Computed values

Compound, Symmetry, Functional, Result
Sr3OS2, C2/c, r²SCAN + spin-orbit coupling, spin-splitting energy ΔE (VB) 0.00 meV; α (VB spin splitting) 0.00 eV Å; conduction-band spin splitting Δc 0.00 meV; linear spin-splitting coefficient of the conduction band 0.00 eV Å
K2S3O6, Pnma, DFT-r2SCAN, potassium 3p occupation number per atom 6.0; mean energy of the filled potassium 3p states measured from the valence band edge -11.79 eV; sulfur 3p occupation number per atom 2.4; mean energy of the filled sulfur 3p states measured from the valence band edge -4.26 eV; oxygen 2p occupation number per atom 4.9; mean energy of the filled oxygen 2p states measured from the valence band edge -3.53 eV